Computed values

- NaAg4GaO4 (C222_1), ion: Ag, by: vacancy: the learned potential PET-MAD (on structures that it relaxed and DFT didn't) vacancy-mediated Ag migration barrier (MLIP) 0.49 eV, 3D percolation barrier for silver vacancy hopping, computed with a machine-learning force field (MLFF) 0.52 eV
- LiAgSe (P-43m), ion: Ag, by: vacancy, directions: 1: a learned potential (on structures that it relaxed and DFT didn't) vacancy-mediated Ag migration barrier (MLIP) 0.07 eV